Task: estimate the DFT-PBEsol result for InCs<sub>2</sub>Br<sub>3</sub>Cl<sub>2</sub> (space group Cm).
Answer: volume 38.1 Å³/atom

Q: What does DFT-PBEsol give for Pt<sub>4</sub>La<sub>2</sub>Mg<sub>3</sub>Ca (space group C222)?
A: The volume is 21.7 Å³/atom.

Q: What does r2SCAN-L give for RuKS<sub>3</sub> (space group R-3m)?
A: The volume is 22.8 Å³/atom.

Task: estimate the PET-OMAD-S (machine-learned potential) result for Au<sub>2</sub>CaGeS<sub>4</sub> (space group I222).
Answer: volume 22.6 Å³/atom